r2SCAN predicts that BAl4P4As (I-4) has a theoretical electronic band gap of 1.6 eV.
PBEsol predicts that MnRu₂PtNi₄ (P4/mmm) has a B0 of 247 GPa.